| compound | space group | theory | result |
|---|---|---|---|
| Sn2OF2 | C2/m, monoclinic | r2SCAN + spin-orbit coupling | energy separation of the spin-split valence bands 0.00 meV; valence-band spin-splitting coefficient α 0.00 eV Å; energy separation of the spin-split conduction bands 0.00 meV; coefficient α of the linear-in-k spin splitting in the conduction band 0.00 eV Å |
| InAsO3 | Pnma, orthorhombic | r2SCAN + spin-orbit coupling | energy separation of the spin-split valence bands 0.00 meV; valence-band spin-splitting coefficient α 0.00 eV Å; energy separation of the spin-split conduction bands 0.00 meV; coefficient α of the linear-in-k spin splitting in the conduction band 0.00 eV Å |
| Li2MgSiSe4 | Pmn21 | r2SCAN + spin-orbit coupling | energy separation of the spin-split valence bands 8 meV; valence-band spin-splitting coefficient α 0.15 eV Å; energy separation of the spin-split conduction bands 0.00 meV; coefficient α of the linear-in-k spin splitting in the conduction band 0.07 eV Å |
| BaAgSb | P-6m2 | r2SCAN + spin-orbit coupling | energy separation of the spin-split valence bands 0.00 meV; energy separation of the spin-split conduction bands 0.00 meV; coefficient α of the linear-in-k spin splitting in the conduction band 0.05 eV Å |
| GaBr2 | Pnna | r2SCAN + spin-orbit coupling | energy separation of the spin-split valence bands 0.00 meV; valence-band spin-splitting coefficient α 0.00 eV Å; energy separation of the spin-split conduction bands 0.00 meV; coefficient α of the linear-in-k spin splitting in the conduction band 0.00 eV Å |
| Sr2NaIO6 | P2_1/c, monoclinic | r2SCAN + spin-orbit coupling | energy separation of the spin-split valence bands 0.00 meV; valence-band spin-splitting coefficient α 0.00 eV Å; energy separation of the spin-split conduction bands 0.00 meV; coefficient α of the linear-in-k spin splitting in the conduction band 0.00 eV Å |
| Rb2W2O3(O2)4·3H2O | P-1, triclinic | r2SCAN + spin-orbit coupling | energy separation of the spin-split valence bands 0.00 meV; valence-band spin-splitting coefficient α 0.00 eV Å; energy separation of the spin-split conduction bands 0.00 meV; coefficient α of the linear-in-k spin splitting in the conduction band 0.00 eV Å |
| C22H18CdN8O8 | P-1, triclinic | r2SCAN + spin-orbit coupling | energy separation of the spin-split valence bands 0.00 meV; valence-band spin-splitting coefficient α 0.00 eV Å; energy separation of the spin-split conduction bands 0.00 meV; coefficient α of the linear-in-k spin splitting in the conduction band 0.00 eV Å |
| YTiF7 | P21/c | r2SCAN + spin-orbit coupling | energy separation of the spin-split valence bands 0.00 meV; valence-band spin-splitting coefficient α 0.00 eV Å; energy separation of the spin-split conduction bands 0.00 meV; coefficient α of the linear-in-k spin splitting in the conduction band 0.00 eV Å |
| CaBa2O2F2 | I4/mmm, tetragonal | r2SCAN + spin-orbit coupling | energy separation of the spin-split valence bands 0.00 meV; valence-band spin-splitting coefficient α 0.00 eV Å; energy separation of the spin-split conduction bands 0.00 meV; coefficient α of the linear-in-k spin splitting in the conduction band 0.00 eV Å |
| Hg3CsCl7 | C2/m, monoclinic | r2SCAN + spin-orbit coupling | energy separation of the spin-split valence bands 0.00 meV; valence-band spin-splitting coefficient α 0.00 eV Å; energy separation of the spin-split conduction bands 0.00 meV; coefficient α of the linear-in-k spin splitting in the conduction band 0.00 eV Å |
| ZnPtCl6 | C2 | r2SCAN + spin-orbit coupling | energy separation of the spin-split valence bands 11 meV; energy separation of the spin-split conduction bands 1 meV |